{"compound": "orthorhombic SrPdGa3", "space_group": "Cmcm, orthorhombic", "system": "(101) surface plane", "method": "r²SCAN", "work function [eV]": 3.8}
{"compound": "tetragonal Ca4In2O", "space_group": "I41/amd, tetragonal", "system": "(112) surface plane", "method": "r²SCAN+rVV10", "work function [eV]": 2.9}
{"compound": "orthorhombic TaW", "space_group": "Cmmm, orthorhombic", "system": "(010) surface plane", "method": "r²SCAN+rVV10", "work function [eV]": 5.0}
{"compound": "rhombohedral Bi2Sb2Te2S", "space_group": "R-3m, rhombohedral", "system": "(0001) surface plane", "method": "r²SCAN+D4", "work function [eV]": 4.8}
{"compound": "orthorhombic ZrMnSi", "space_group": "Pnma, orthorhombic", "system": "(112) surface plane", "method": "r²SCAN", "work function [eV]": 4.1}
{"compound": "Nb5W3", "space_group": "P4/mmm", "system": "(110) surface", "method": "r²SCAN", "work function [eV]": 4.6}
{"compound": "Li2Cu3Zn", "space_group": "R-3m", "system": "(0001) surface", "method": "r²SCAN", "work function [eV]": 3.4}
{"compound": "trigonal Ti2N", "space_group": "P-31m, trigonal", "system": "(11-21) surface plane", "method": "r²SCAN", "work function [eV]": 3.9}
{"compound": "hexagonal V5Si3N", "space_group": "P63/mcm, hexagonal", "system": "(21-32) surface plane", "method": "r²SCAN", "work function [eV]": 4.2}
{"compound": "A15 Nb3Bi", "system": "(310) surface plane", "method": "r²SCAN", "work function [eV]": 3.8}
{"compound": "Ac2Ir", "space_group": "Pnma", "system": "(201) surface", "method": "r²SCAN", "work function [eV]": 2.6}
{"compound": "Sc3Mg2Tc", "space_group": "P-3m1", "system": "(10-11) surface", "method": "r²SCAN+rVV10", "work function [eV]": 3.1}
{"compound": "La3Co2Ga3", "space_group": "C2/m", "system": "(001) surface, no spin", "method": "r²SCAN", "work function [eV]": 3.0}
{"compound": "HfTiRu2", "space_group": "P4/mmm", "system": "(102) surface", "method": "r²SCAN", "work function [eV]": 4.4}
{"compound": "ZrNb5C5", "space_group": "C2/m", "system": "(101) surface", "method": "r²SCAN", "work function [eV]": 3.7}
{"compound": "monoclinic Mn2Pd3Sn", "space_group": "C2/m, monoclinic", "system": "(11-2) surface plane", "method": "r²SCAN", "work function [eV]": 4.1}
{"compound": "cubic Ti6PtBi", "space_group": "Pm-3, cubic", "system": "(201) surface plane", "method": "r²SCAN", "work function [eV]": 3.9}
{"compound": "MgNiSb2", "space_group": "P-3m1", "system": "(10-10) surface, no spin", "method": "r²SCAN", "work function [eV]": 4.4}
{"compound": "tetragonal YZrGe", "space_group": "P4/nmm, tetragonal", "system": "(001) surface plane", "method": "r²SCAN+rVV10", "work function [eV]": 2.9}
{"compound": "B20 CoSi", "space_group": "P213, cubic", "system": "(110) surface plane, treated as non-magnetic", "observed": "CoSi (P213): work function 4.87 eV (polycrystal)", "method": "GGA-PBEsol", "work function [eV]": 5.0}
{"compound": "tetragonal Co4Al", "space_group": "I4/m, tetragonal", "system": "(121) surface plane", "method": "r²SCAN", "work function [eV]": 4.9}
{"compound": "ZrTi2O", "space_group": "Cmmm", "system": "(100) surface", "method": "r²SCAN+rVV10", "work function [eV]": 4.0}
{"compound": "tetragonal Ni12CuGe3", "space_group": "P4/mmm, tetragonal", "system": "(114) surface plane", "method": "r²SCAN", "work function [eV]": 4.9}
{"compound": "orthorhombic ZrTiPd", "space_group": "Amm2, orthorhombic", "system": "(010) surface plane", "method": "r²SCAN+rVV10", "work function [eV]": 4.0}